Calculated properties

As2GeSeY4 in P2/m, monoclinic
functional: r2SCAN
density of states at the Fermi level: 0.12 per eV per atom

B4RuY in Pbam, orthorhombic
functional: r2SCAN
density of states at the Fermi level: 0.13 per eV per atom

Al7Ba2Zn in P-4m2, tetragonal
functional: r2SCAN
density of states at the Fermi level: 0.25 per eV per atom

Fe3Ir in P63/mmc
functional: r2SCAN
density of states at the Fermi level: 0.75 per eV per atom

Au2Pt3 in R-3m, rhombohedral
functional: r2SCAN
density of states at the Fermi level: 1.03 per eV per atom

LaIn2Pb in P4/mmm
functional: r2SCAN
density of states at the Fermi level: 0.52 per eV per atom

DyGe2Pd2 in I4/mmm, tetragonal
functional: r2SCAN
density of states at the Fermi level: 0.46 per eV per atom

BaAuIn in P-6m2
functional: r2SCAN
density of states at the Fermi level: 0.61 per eV per atom